Calculated properties

Ta5Fe (space group #123), biaxial ε∥ = -2.4%, (100) plane
functional: HSE06
total magnetic moment per atom: 0.10 μB per atom

Heusler CrFe2Ga
functional: PBEsol+SOC
remark: doubtful: the run may have ended in a false, metastable or unconverged electronic or spin state
total magnetic moment per atom: 0.10 μB per atom
measured: saturation moment per atom = 0.65 μB (L2_1)

Fr2MoAgCl6 (space group #225)
functional: PBEsol+SOC
total magnetic moment per atom: 0.30 μB per atom

LaMnAsO6 (space group #149), at the lattice parameters of LaMnSbO6
functional: PBEsol
total magnetic moment per atom: 0.33 μB per atom